According to TM, HfVW2O10 in Cm has a density of states within about 0.4 eV of the Fermi level of 0.128 states/eV per atom, a spin polarisation near the Fermi level of 75.24 % and a largest spin moment on one atom of 0.651 μB.
At the HSE06 hybrid DFT level, RuCoPt2Al6 in P3m1 shows a density of states within about 0.2 eV of the Fermi level of 0.453 states/eV per atom, a shear modulus (Hill average) of 66.90 GPa, a Young's modulus (Hill average) of 176.6 GPa, an elastic constant C11 of 247.8 GPa, an elastic constant C12 of 114.8 GPa and an elastic constant C13 of 114.3 GPa.
At the rev-vdW-DF2 level, HfTi₂Se₆ in P3̄1c shows a volume of 22.6 Å³ per atom.
According to r2SCAN meta-GGA, Ba2CoZnO2S2 in P3m1 (+3.6% biaxial strain in the (0001) plane, other dimensions held) has a net moment of 0.38 μB per atom.
According to r2SCAN meta-GGA, Sn4GeTe5 in I4/mmm has an energy of formation of -0.20 eV per atom.
At the PET-OMat-S (machine-learned potential) level, Mn₅Fe₂Ni₃ in P4/mmm shows a bulk modulus of 122 GPa.
At the PET-MAD-S 1.6 (machine-learned potential) level, SrNiSe₃ in P6₃mc shows an elastic constant C11 of 74.13 GPa, an elastic constant C12 of 50.28 GPa, an elastic constant C13 of 20.07 GPa, an elastic constant C33 of 38.42 GPa and an elastic constant C44 of -13.90 GPa.
At the evGW0@r²SCAN level, B4P3As in P3m1 (+1.2% shear strain between [11-20] and [1-100]) shows a calculated band gap of 1.56 eV.